Calculated properties

Au3Co2Fe2Pt (space group P4mm); MACE-MPA-0 (machine-learned potential); modulus of rigidity (Hill average): 47.32 GPa; modulus of elasticity (Hill average): 127.6 GPa; c11: 201.6 GPa; c12: 113.8 GPa; c13: 117.8 GPa; c33: 168.1 GPa
S2Sn, two-dimensional (2D) nanosheet; DFT-PBE; mean in-plane stiffness (2D Young's modulus): 65.89 N/m
Pd3Ta (space group Pm-3m); DFT-PBEsol; wavenumber of the lowest-lying optical phonon at the Brillouin zone centre (negative if imaginary): 111.9 cm⁻¹
SSe5Zn6 (space group Cm); optB88-vdW; enthalpy of formation: -0.71 eV/atom
CO8Si2Sn (space group C2), +3% biaxial strain in the (010) plane; DFT-PBE; volume per atom: 13.3 A^3/atom
B2NP (space group P-6m2); DFT (LDA); wavenumber of the lowest-lying optical phonon at the Brillouin zone centre (negative if imaginary): -219.3 cm⁻¹
Cl6CrV, two-dimensional (2D) nanosheet, +0.5% uniaxial strain in its plane, at right angles to a shortest lattice vector; DFT-PBEsol; workfunction: 5.77 eV
HgSnSeTe (space group R3m); DFT-PBEsol; volume per atom: 26.5 A^3/atom
PbMgSe2 (space group P3m1), at 2 GPa; DFT-PBE; CBM effective mass: 0.41 m0
AsGaIr2 (space group P-6m2); DFT-PBE; ρ: 13.17 g/cm³; mean NN distance: 2.554 Å; a-axis length: 3.730 Å; lattice parameter c: 5.535 Å; ⟨d⟩ from the As site to its 6 NNs: 2.548 Å
Zn3S2Se (space group Cm), -2.4% uniaxial strain along [100], other dimensions held; DFT (r2SCAN); hole effective mass (harmonic mean over directions): 0.426 m0; strain-induced change in total energy: 5.102 meV atom⁻¹; longitudinal stress in uniaxial tension (+) or compression (−): -3.172 GPa
HfN4Nb2Ta (space group P2/m); DFT-PBE; volume per atom: 11.0 A^3/atom